DD-r2SCANH with spin-orbit coupling run on Ga2Se3 in P3_1, no. 144 finished: excess of the least direct gap over the band gap by DD-r2SCANH = 0.00 eV